First-principles data

rev-vdW-DF2//r2SCAN+rVV10 predicts that the reaction O-Mo(NMe2)3* + H2O → O-Mo(NMe2)2(OH)* + HNMe2 (co-reactant's ligand exchange; following O-H* + Mo(NMe2)4 → O-Mo(NMe2)3* + HNMe2; the grafted Mo is bonded to one O of the surface) on α-cristobalite SiO2(101) terminated by 4.9 non-geminal single silanol groups per nm² (1.63 nm² surface cell) (remark: r2SCAN+rVV10 missed its lab check on barriers; a lower path may exist) has a surface reaction barrier from the adsorbed reactant, E_act of 0.31 eV and a ΔE‡ measured from the infinitely separated reactants of -0.30 eV.